Calculated properties

When gaseous PH(CF3)⁻ (singlet, anion of: hydrido(trifluoromethyl)phosphorus) is calculated with ωB97X-D3(BJ), the Hirshfeld charge of the phosphorus atom is -0.53 e, the Hirshfeld charge of the hydrogen atom is -0.07 e and the Hirshfeld partial charge of the trifluoromethyl (CF₃) ligand is -0.40 e.

When gaseous P(OH)3⁻ (doublet, in loosely held pieces, anion of: trihydroxyphosphine) is calculated with ωB97X-D3(BJ), the Hirshfeld charge of the phosphorus atom is -0.15 e and the net Hirshfeld spin population at the P site is 0.73.

When gaseous PH⁺ (doublet, cation of: phosphorus monohydride) is calculated with ωB97X-D3(BJ), the Hirshfeld charge of the phosphorus atom is 0.91 e, the Hirshfeld charge of the hydrogen atom is 0.10 e, the net Hirshfeld spin population at the P site is 0.97 and the net Hirshfeld spin population at the H site is 0.03.

We ran ωB97X-D3(BJ) on gaseous PH(OH) (name: hydrido(hydroxo)phosphorus) and found that its Hirshfeld charge of the phosphorus atom is 0.08 e, its partial charge (Hirshfeld) of the lone H on central P is -0.01 e, its total Hirshfeld charge on the hydroxido ligand is -0.07 e, its net Hirshfeld spin population at the P site is 0.82, its Hirshfeld spin density on the terminal H of the central P atom is 0.03 and its Hirshfeld fragment spin population ρ_spin of the hydroxo ligand is 0.14.

When gaseous PFCl2 (name: dichlorofluorophosphine) is calculated with ωB97X-D3(BJ), the Hirshfeld charge of the phosphorus atom is 0.29 e, the Hirshfeld charge of the fluorine atom is -0.13 e and the q_Hirshfeld per Cl atom is -0.08 e.

When gaseous PCl2(OSiMe3)⁺ (doublet, cation of: dichloro(trimethylsiloxy)phosphine) is calculated with ωB97X-D3(BJ), the Hirshfeld charge of the phosphorus atom is 0.50 e, the minimum Hirshfeld atomic charge q(Cl) is 0.12 e, the highest net charge on an individual chlorine atom from Hirshfeld population analysis is 0.13 e, the Hirshfeld charge on the trimethylsiloxo ligand is 0.25 e, the net Hirshfeld spin population at the P site is 0.55 and the Hirshfeld spin density on each chlorine atom is 0.15.

When gaseous P(SiH3)⁻ (doublet, anion of: (silyl)phosphorus) is calculated with ωB97X-D3(BJ), the Hirshfeld charge of the phosphorus atom is -0.63 e, the Hirshfeld charge of the silyl group is -0.37 e, the net Hirshfeld spin population at the P site is 0.86 and the integrated Hirshfeld spin density on the silyl group is 0.14.

We ran ωB97X-D3(BJ) on gaseous PH(NMe2) (name: (dimethylamido)hydridophosphorus) and found that its Hirshfeld charge of the phosphorus atom is 0.01 e, its partial charge (Hirshfeld) of the lone H on central P is -0.02 e, its net Hirshfeld charge on the dimethylamide ligand is 0.01 e, its net Hirshfeld spin population at the P site is 0.70, its Hirshfeld spin density on the terminal H of the central P atom is 0.03 and its Hirshfeld spin population of the NMe2 group is 0.26.

When gaseous PH(OMe)⁻ (singlet, anion of: hydrido(methoxo)phosphorus) is calculated with ωB97X-D3(BJ), the Hirshfeld charge of the phosphorus atom is -0.53 e, the partial charge (Hirshfeld) of the lone H on central P is -0.10 e and the charge on the MeO ligand from Hirshfeld population analysis is -0.37 e.

When gaseous P(OH)⁻ (doublet, anion of: hydroxophosphorus) is calculated with ωB97X-D3(BJ), the Hirshfeld charge of the phosphorus atom is -0.75 e, the total Hirshfeld charge on the hydroxido ligand is -0.25 e, the net Hirshfeld spin population at the P site is 0.89 and the Hirshfeld fragment spin population ρ_spin of the hydroxo ligand is 0.11.

We ran ωB97X-D3(BJ) on gaseous PCl2(OSiMe3)⁻ (doublet, anion of: dichloro(trimethylsiloxy)phosphine) and found that its Hirshfeld charge of the phosphorus atom is 0.14 e, its minimum Hirshfeld atomic charge q(Cl) is -0.44 e, its highest net charge on an individual chlorine atom from Hirshfeld population analysis is -0.43 e, its Hirshfeld charge on the trimethylsiloxo ligand is -0.28 e, its net Hirshfeld spin population at the P site is 0.75 and its Hirshfeld spin density on each chlorine atom is 0.06.

When gaseous PH2I⁻ (doublet, anion of: iodophosphine) is calculated with ωB97X-D3(BJ), the Hirshfeld charge of the phosphorus atom is -0.23 e, the q_Hirshfeld per H atom is -0.04 e, the Hirshfeld charge of the iodine atom is -0.68 e, the net Hirshfeld spin population at the P site is 0.69, the Hirshfeld spin density on each hydrogen atom is 0.02 and the net Hirshfeld spin population at the I site is 0.26.

When gaseous P(OEt)3⁺ (doublet, cation of: triethoxyphosphine) is calculated with ωB97X-D3(BJ), the Hirshfeld charge of the phosphorus atom is 0.56 e, the Hirshfeld charge on each ethoxo ligand is 0.15 e, the net Hirshfeld spin population at the P site is 0.57 and the Hirshfeld spin population on each ethoxo ligand is 0.14.

When gaseous PH(NH2) (name: amidohydridophosphorus) is calculated with ωB97X-D3(BJ) (remark: a structure keeps a stray imaginary mode), the Hirshfeld charge of the phosphorus atom is 0.01 e, the partial charge (Hirshfeld) of the lone H on central P is -0.02 e, the Hirshfeld partial charge on the amido ligand is 0.01 e, the net Hirshfeld spin population at the P site is 0.76, the Hirshfeld spin density on the terminal H of the central P atom is 0.03 and the Hirshfeld ρ_spin(NH2) is 0.21.

We ran ωB97X-D3(BJ) on gaseous PHCl2⁺ (doublet, cation of: dichlorophosphine) and found that its Hirshfeld charge of the phosphorus atom is 0.50 e, its Hirshfeld charge of the hydrogen atom is 0.11 e, its q_Hirshfeld per Cl atom is 0.20 e, its net Hirshfeld spin population at the P site is 0.60, its net Hirshfeld spin population at the H site is 0.07 and its Hirshfeld spin density on each chlorine atom is 0.17.

We ran ωB97X-D3(BJ) on gaseous POBr⁻ (doublet, anion of: bromooxophosphorus) and found that its Hirshfeld charge of the phosphorus atom is -0.09 e, its Hirshfeld charge of the oxygen atom is -0.46 e, its Hirshfeld charge of the bromine atom is -0.44 e, its net Hirshfeld spin population at the P site is 0.71, its net Hirshfeld spin population at the O site is 0.23 and its net Hirshfeld spin population at the Br site is 0.06.

We ran ωB97X-D3(BJ) on gaseous P(OEt)⁻ (doublet, anion of: ethoxophosphorus) and found that its Hirshfeld charge of the phosphorus atom is -0.62 e, its ethoxide ligand charge (Hirshfeld) is -0.39 e, its net Hirshfeld spin population at the P site is 0.86 and its Hirshfeld spin population on the ethoxy ligand is 0.14.

We ran ωB97X-D3(BJ) on gaseous P(OH)3⁺ (doublet, cation of: trihydroxyphosphine) and found that its Hirshfeld charge of the phosphorus atom is 0.66 e, its charge on each hydroxyl ligand (Hirshfeld) is 0.11 e, its net Hirshfeld spin population at the P site is 0.61 and its Hirshfeld spin population ρs of each hydroxo group is 0.13.

We ran ωB97X-D3(BJ) on gaseous PF2Br⁺ (doublet, cation of: bromodifluorophosphine) and found that its Hirshfeld charge of the phosphorus atom is 0.67 e, its q_Hirshfeld per F atom is 0.00 e, its Hirshfeld charge of the bromine atom is 0.33 e, its net Hirshfeld spin population at the P site is 0.58, its Hirshfeld spin density on each fluorine atom is 0.08 and its net Hirshfeld spin population at the Br site is 0.25.